When a H_i center in Sc(TeO3)F (space group Pnna) (at the defect's most favorable μ limit) is calculated with r²SCAN with HSE06 band edges, the formation energy (charge +1, Fermi level at VBM) is -1.46 eV, the formation energy (charge 0, Fermi level at VBM) is 1.73 eV and the formation energy (charge -1, Fermi level at VBM) is 4.95 eV.